Calculated properties

| formula | symmetry | case | theory | remark | result |
|---|---|---|---|---|---|
| amorphous InGaZnO4 with 6.9 OH per nm² | - | band of the O-H stretch of hydrogen-bonded OH bonded to Ga and In (one mode per cell) at the reacting site after the step O-ZrCl3* + H2O → O-ZrCl2(OH)* + HCl (earlier: ZrCl4 binds at O-H and loses Cl as HCl), 1.2 nm² cell | r2SCAN+rVV10 | such values missed their lab check in r2SCAN+rVV10; one small patch, and a learned potential made the glass; other bonds also changed, which the equation doesn't show; the product may have lower forms; rough for a hydrogen-bonded group | anharmonic wavenumber estimated from a Morse potential 3033 cm-1 |
| cubic Y2O3 | Ia-3 | Fe migration by the interstitial mechanism, path: the lowest for long-range travel, charge +3 | hybrid DFT (HSE06) | not checked against measurements | Em 1.53 eV; migration volume ΔVm = ∂Em/∂P -2.3 Å^3 |
| monoclinic HfO2 | P21/c | C on O's site next to Sn on Hf's site, on the O site with 3 Hf neighbours at a mean 2.08 Å, net spin 0 μB at charge +2 and 1 μB at charge +1, in a metastable form at charge +1 | HISS | it has rearranged away from the named sites; one charge is never the lowest (negative U); such barriers missed their lab check, and real ones can be far lower | activation barrier for capture of an electron at charge +2, Marcus model 0.00 eV |
| amorphous InGaZnO_x (In/Ga/Zn molar ratio 3/1/1) | - | Ga atom (bonded to 4 O; to 5 O without the defect; 2.12 Å from the defect) at an O vacancy (charge +2; the missing O was bonded to 2 In and 1 Ga; nearest metals Ga at 2.1 Å, In at 2.2 Å, In at 2.3 Å, In at 3.1 Å and Zn at 3.4 Å) | HSE06 on r2SCAN geometries | such values missed their lab check; a learned potential made the glass | nuclear quadrupole coupling constant C_Q of ⁷¹Ga 9.5 MHz |
| A-type lanthanum sesquioxide | - | Ni(La) center, charge -1, spin 1, about C3v symmetry, nucleus: Ni with 4 O at 2.00 to 2.03 Å, part of the defect and with the most spin | PBEsol on HSE06 geometries | not checked against measurements | eQV_zz/h for ⁶¹Ni 14.0 MHz |
| ZrF4 bulk | C2/c | etch reaction ZrF4(s) + PEt3(g) → ZrF4(PEt3)(g) | HSE06-D3(BJ)//r2SCAN+rVV10 | only r2SCAN+rVV10 has a lab check's verdict | overall reaction energy, normalized per atom removed 1.31 eV |
| Ru (elemental ruthenium) | #194 | free-standing (0001) nanofilm (thickness 2.99 nm), slab of 14 atomic layers, ordered F adlayer (7.9 atoms/nm²) on the top surface, 300 K, transport along [11-20] | DFT (r2SCAN) | not checked against measurements | ballistic electrical conductance per unit transverse length 52.3 G₀/nm; ballistic conductance per unit area 1.36 ×10¹⁵ S/m²; conductance per unit cross section relative to bulk in the ballistic limit 0.931; (σ/τ)/(σ/τ)_bulk at equal constant τ 0.749; fraction of the adsorbate-free film's ballistic conductance along the same lattice direction 0.903 |
| β-ZrF4(-111) | - | reaction Zr* + 4 F* + 2 HNMe2(g) → Zr vacancy + ZrF2(NMe2)2(g) + 2 HF(g) at a top Zr atom (originally bonded to 6 F), 1.80 nm² cell | ωB97M-V//r2SCAN+rVV10 | r2SCAN+rVV10 missed its lab check on which materials etch | overall reaction energy, normalized per atom removed 5.09 eV |
| PtAl2 (platinum dialuminide) | #225 | CaF2-type, uniaxial tensile stress along [100] superimposed on a fixed hydrostatic pressure of 8 GPa, other stresses relaxed, stress and strain measured from the pressurized state | DFT (r2SCAN) | not checked against measurements; in r2SCAN an instability sets in before the peak | tensile σ_ideal (first true-stress peak) 47.0 GPa; critical engineering strain εc at peak tensile stress 57.5 % |
| HfZrO4 | Pc | Sc on Hf's site next to W on Hf's site, polar orthorhombic phase, Hf and Zr in alternate (001) planes, charge 0, spin 1/2, about C1 symmetry, nucleus: O with 1 W at 2.06 Å, 2 Zr at 2.17 to 2.30 Å and 1 Hf at 2.28 Å, 2.06 Å from the atom with the most spin | DD-PBE0 on HSE06 geometries | - | ¹⁷O hyperfine coupling (Axx + Ayy + Azz)/3 0.44 MHz; anisotropic part b of the ¹⁷O hyperfine interaction (A∥ = a_iso + 2b) -4.89 MHz; quadrupolar coupling constant χ of oxygen-17 -2.09 MHz; Voronoi spin population of the atom 0.039 electrons |
| gaseous MoS2 | - | name: molybdenum disulfide | binary-encounter-Bethe (BEB) theory on G0W0 levels//ωB97X-D3(BJ) | not checked against measurements | maximum total EI cross section 14.2 Å²; peak position of the electron-impact ionization cross section 59 eV |
| In-Zn-O in the amorphous phase (In:Zn at. ratio 1:2) | - | Zn atom (bonded to 4 O; 1.64 Å from the defect) at an O vacancy (charge +2; the missing O was bonded to 1 In and 3 Zn; nearest metals Zn at 1.6 Å, Zn at 2.2 Å, Zn at 2.2 Å, In at 3.2 Å and In at 3.3 Å) | LAK on r2SCAN geometries | such values missed their lab check; a learned potential made the glass; includes a lasting rearrangement of the glass | nuclear quadrupole coupling constant C_Q of ⁶⁷Zn 23.7 MHz |
| the intermediate in the aqueous cleavage of the Sc-N bond of Sc(OH)F(H2O)-NHSc(OH)2(H2O) (a cluster model of ScN) by H2O2 (keeping its O-O bond) | - | 3 further explicit waters, etchant at 1 mol/L, a path on which the metal first binds the new group; at this point: with the bond whole and a new group other than water on the metal | B3LYP-D4/C-PCM | - | length of the Sc–N bond to the leaving group 2.197 Å |
| bixbyite In2O3 | Ia-3 | Mg on In's site next to Sn on In's site, charge 0, on the In site with 6 O at 2.13 to 2.23 Å and the In site with 6 O at 2.18 Å | DFT (r2SCAN) | - | average Bader charge of 3 O atoms 3.6 Å from the defect center -1.31 e; Bader partial charge q on one indium atom lying 3.9 Å from the defect center 1.93 e; Bader partial charge q on one indium atom lying 4.5 Å from the defect center 1.92 e |
| aqueous-phase hydrolysis of the Zr-O linkage by water in the Zr(OH)3-OZr(OH)3 cluster representing ZrO2 | - | hydrolysis in pure water, 3 additional explicit water molecules | ωB97M-V/C-PCM//B3LYP-D4 | this method missed its lab check; the metal has fewer neighbors than in many solids, so may react far more easily than its film; the metal may hold too few waters; ωB97M-V's barriers on metals are below measured ones; forms with a further bridge, which can be much lower, were left out | largest free energy barrier at 25 °C measured from the reactants or any preceding minimum 58.6 kJ/mol; log10 of the reaction rate per bond in 1/s from the Eyring equation for pure water at 25 °C 2.5 |
| 4H-carborundum | - | Be(Si)-Cl(C) complex, at the h site of C and the k site of Si, spin moment 1 μB in charge state 0 and 0 μB in charge state -1 | HISS | depends on the cell's size | generalized coordinate change ΔQ, charge states 0/-1 1.04 amu^½ Å; maximum atomic displacement between charge states 0 and -1 0.13 Å |